DFT results

In4Sn (101) (P4/nbm), film thickness 9.2 Å
functional: PET-OMAD-S (machine-learned potential)
E_surf: 0.44 J/m²

GaAl2P3 (Cmc21), (110) surface, 7.6 Å film
functional: DFT-r2SCAN
E_surf: 0.90 J/m²

NaLuO2 (10-10) (R-3m), film thickness 5.7 Å
functional: r²SCAN+rVV10
E_surf: 2.36 J/m²

HfCuGe2 (100) (P4/nmm), film thickness 5.6 Å
functional: PET-OMAD-S (machine-learned potential)
E_surf: 1.83 J/m²

CaCu2Al2 (P4/nmm), (100) surface, 6.2 Å film
functional: DFT-HSE06
remark: doubtful: it includes the strain energy of another functional's geometry
E_surf: 1.09 J/m²

CaRu2GeAs (100) (I4mm), film thickness 8.4 Å
functional: SevenNet-l3i5 (machine-learned potential)
E_surf: 1.41 J/m²

CoNi (100) (Pnma), film thickness 8.5 Å
functional: DFT-HSE06
remark: doubtful: it includes the strain energy of another functional's geometry
E_surf: 1.57 J/m²

VCr8 (100) (I4/mmm), film thickness 17.0 Å
functional: DFT-HSE06
remark: doubtful: it includes the strain energy of another functional's geometry
E_surf: 4.17 J/m²

NaAg2TlSe2 (11-20) (P-3m1), film thickness 6.7 Å
functional: WC
remark: doubtful: it includes the strain energy of another functional's geometry
E_surf: 0.51 J/m²

RhPt2Zn (100) (I4/mmm), film thickness 3.8 Å
functional: PET-OMat-S (machine-learned potential)
E_surf: 1.76 J/m²

InGeTe2 (11-20) (R-3m), film thickness 6.4 Å
functional: PET-OMat-S (machine-learned potential)
E_surf: 0.34 J/m²

Pd4AuCu (P4/mmm), (110) surface, 11.7 Å film
functional: DFT-HSE06
remark: doubtful: it includes the strain energy of another functional's geometry
E_surf: 1.44 J/m²